Computed values

r2SCAN on r2SCAN+rVV10 geometries predicts that an F atom (bonded to Si, and to Al of the surface; F-Si 1.74 Å, F-surface Al 1.84 Å) of intact adsorbed SiF4 on clean α-Al₂O₃(0001) (coverage 0.73 per nm²) (remark: partly dissociated, with a bond stretched by over 18%; a bond of the surface opens) has a Bader charge of F (ground state) of -0.87 e, a Bader charge of F (with the core hole, counting its charge) of -0.06 e and an adsorbate's gain of Bader electrons with the core hole (which overstates the charge transfer) of 0.15.